Computed values

HSE06 hybrid DFT predicts that rhombohedral TiHfCd₂O₆ (space group #146) (under uniaxial strain of -1.5% in the [0001] direction) has a calculated bandgap of 4.72 eV.

DD-r2SCANH predicts that tetragonal SnRaLiNaSe₄ (space group #82) ((001) biaxial strain, ε = -0.8%) has a calculated bandgap of 3.54 eV.

DFT (PBEsol) predicts that triclinic Zr₃HfSi₈ (space group #2) has a calculated bandgap of 0.00 eV.

r2SCAN meta-GGA gives orthorhombic ZnHgMgSe₃ (space group #44) a calculated bandgap of 1.11 eV.

AM05 gives orthorhombic Sr₄TeSe₃ (space group #74) a calculated bandgap of 1.97 eV.

DD-PBE0 gives cubic Li₆PO₅I (space group #216) ((001) biaxial strain, ε = +1%) a calculated bandgap of 8.13 eV.

r2SCAN+D3(BJ) predicts that tetragonal Ga₂SiSe (space group #122) has a calculated bandgap of 1.37 eV.

PBEsol+U+SOC gives trigonal La₂CCl₂ (space group #164) a calculated bandgap of 0.41 eV.

HSE06 hybrid DFT predicts that tetragonal Pd₆MnNb (space group #123) has a calculated bandgap of 0.00 eV.

HSE12s predicts that monoclinic C₂H₁₂Ga₂N₂ (space group #14) (at p = 1.5 GPa) has a calculated bandgap of 6.00 eV.

HSE06 hybrid DFT predicts that Ga2AlBP3Sb (space group P3m1) (+0.75% biaxial strain in the (0001) plane) has a calculated bandgap of 0.00 eV.

r2SCAN meta-GGA predicts that LiFeO2 (space group I41/amd) (spins parallel) has a calculated bandgap of 0.00 eV.